Calculated properties

| compound | symmetry | case | theory | remark | E_surf [J/m²] |
|---|---|---|---|---|---|
| La2Rh2In3 | C2/m | (100) surface, 4.7 Å film | MACE-MPA-0 (machine-learned potential) | - | 0.68 |
| Hg2Zn3SeTe4 | R3m | (11-20) surface, 4.4 Å film | PET-MAD-S 1.6 (machine-learned potential) | - | 0.23 |
| Ti₅NiGa₄ | P4/mmm | (101) face, d_slab = 11.0 Å | r2SCAN+rVV10 | doubtful | 2.30 |
| Au₄Ag₅In | C2/m | (100) face, d_slab = 14.5 Å | HSE | doubtful: it includes the strain energy of another functional's geometry | 0.96 |